DFT results

crystal, system, method, remark, result
sixfold-coordinated site on GaF3(01-12), "reaction Ga(C2H5)2* + F* → Ga vacancy + GaF(C2H5)2(g) at a top Ga atom (originally bonded to 6 F), A = 2.01 nm² per surface cell", RPBE//r²SCAN+rVV10, not checked against measurements; a state may be metastable, energy cost of releasing the etch product from the surface into the gas phase 1.37 eV
antiferrodistortive TiSrO3, "Mo-for-Ti substitution, charge +1, spin 1/2, about C1 symmetry, nucleus: O with 1 Mo at 1.86 Å, 1 Ti at 2.14 Å and 2 Sr at 2.69 to 2.73 Å, 1.86 Å from the atom with the most spin", PBEsol on HSE06 geometries, some of the distortion may be the host's own, ¹⁷O A_iso 1.27 MHz; ¹⁷O dipolar hyperfine coupling T (A∥ = a_iso + 2T) -1.01 MHz; electric quadrupole interaction constant eQV_zz/h of O-17 0.68 MHz; spin density integrated over the atom's Voronoi cell -0.009 electrons
monoclinic ZrO2, "Os-for-Zr substitution, charge -3, spin 1/2, about C1 symmetry, nucleus: O with 1 Os at 2.01 Å and 3 Zr at 2.09 to 2.24 Å, 2.01 Å from the atom with the most spin", HSE06, this charge is never the stable one, ¹⁷O A_iso -0.05 MHz; ¹⁷O dipolar hyperfine coupling T (A∥ = a_iso + 2T) -7.49 MHz; spin density integrated over the atom's Voronoi cell 0.059 electrons; site-projected net spin of p character (PAW sphere) 0.027 electrons
gaseous tricarbonyl(nitrosyl)cobalt (Co(CO)3(NO)), "Co atom (bonded to N and 3 C), single molecule in vacuum", all-electron r²SCAN ΔSCF on r²SCAN+rVV10 geometries, less sure for a transition metal in a compound, core-level cobalt 2p3/2 binding-energy shift relative to Co bonded to 7 C in gaseous CoCp(CO)2 1.24 eV